First-principles data

| compound | space group | case | functional | result |
|---|---|---|---|---|
| ordered BaMg0.5Zn1.5Au2 | P-4m2, no. 115 | neutral gold vacancy (site 3 of 3), 30-atom cell | DFT-HSE06 | mean density of states in a window of roughly ±0.4 eV centred on E_F 0.428 states/eV per atom |
| Ir2Co5 | C2/m | - | DFT-PBEsol | ΔH_f 0.04 eV atom⁻¹ |
| Ba2CoAgN | P4/mmm | neutral Ag vacancy, 30-atom cell | r2SCAN+rVV10 | mean density of states in a window of roughly ±0.4 eV centred on E_F 0.505 states/eV per atom |
| RbLiRuF6 | P312, no. 149 | (11-20) surface, 7.9 Å film | r2SCAN+rVV10 | electron affinity 6.03 eV |